Calculated properties

Q: What does HSE06+SOC give for CB electrons in orthorhombic ZrMo2O8?
A: The Seebeck coefficient at 900 K and a carrier concentration of 1e+18 cm⁻³ is -642 μV/K, the Seebeck coefficient at 900 K and a carrier concentration of 1e+19 cm⁻³ is -444 μV/K, the Seebeck coefficient at 900 K and a carrier concentration of 1e+20 cm⁻³ is -252 μV/K and the Seebeck coefficient at 900 K and a carrier concentration of 1e+21 cm⁻³ is -102 μV/K.